DFT results

1. V2Ni [Fmmm]: r²SCAN closest V–Ni contact distance 2.49 angstrom
2. Ba2CoTeO6 [C2/m]: HSE calculated band-gap energy 3.37 eV